Simulation summary

According to MACE-MPA-0 (machine-learned potential), Lu2NBi in P4/nmm, #129 (remark: without LO-TO splitting) has a highest phonon wavenumber at q = 0 (without LO–TO splitting) of 520 cm^-1. According to MACE-MPA-0 (machine-learned potential), YLuCuO2 in I4mm, #107 (remark: without LO-TO splitting) has a highest phonon wavenumber at q = 0 (without LO–TO splitting) of 492 cm^-1. At the SevenNet-l3i5 (machine-learned potential) level, W2TaSi2C5 in P3m1, #156 (remark: without LO-TO splitting) shows a highest phonon wavenumber at q = 0 (without LO–TO splitting) of 850 cm^-1. At the PBEsol level, Ta2W2Mo in I4mm, #107 (remark: without LO-TO splitting) shows a highest phonon wavenumber at q = 0 (without LO–TO splitting) of 247 cm^-1.